Calculated properties

According to DFT-HSE06, a (101̄1)-oriented Al₂C₃N₆ surface (R3̄c) (N-terminated, with CN beneath, from the bulk band edges) has an electron affinity χ of 4.1 eV.
At the DFT-HSE06 level, a (111̄)-oriented Cs₃NpO₄(OH)₂·3H₂O surface (C2/c) (terminated by 2 H, with O (out of CsO₂), H, 2 Cs, CsO (out of CsO₂), O, OH, O₃H, H, H and H beneath, from the bulk band edges) shows an electron affinity χ of 1.7 eV.
According to DFT-r2SCAN, a (201̄) slab of calcium metavanadate (CaV₂O₆) (C2/m) (O-terminated, with V beneath, from the bulk band edges) has an electron affinity χ of 5.7 eV.
According to DFT-r2SCAN, a (103)-oriented Ga₂O₆Sr₃ surface (I4/mmm) (O-terminated, with Sr beneath, from the bulk band edges) has an electron affinity χ of 3.5 eV.
At the DFT-HSE06 level, a (101) slab of potassium orthostannate (K₄SnO₄) (P1̄) (K-terminated, with K and O beneath, from the bulk band edges) shows an electron affinity χ of 0.3 eV.
At the DFT-HSE06 level, a (001)-oriented F₄FeSn surface (P1̄) (Sn-terminated, with 2 F beneath, from the bulk band edges) shows an electron affinity χ of 2.1 eV.
According to DFT-HSE06, a (111)-oriented BaCaCrF₇ surface (P2/c) (terminated by 4 F, with 3 F beneath, from the bulk band edges) has an electron affinity χ of 2.2 eV.
At the DFT-r2SCAN level, the (010) surface of Gd3GaO6 (Cmc21) (ending in 2 O over O and 3 Gd, from the bulk band edges) shows an electron affinity χ of 1.9 eV.